Computed values

We ran hybrid DFT (HSE06) on trigonal Mg2Y3Al (P-3m1) and found that its lowest optical phonon at the zone centre (negative if imaginary) is 95.87 cm⁻¹.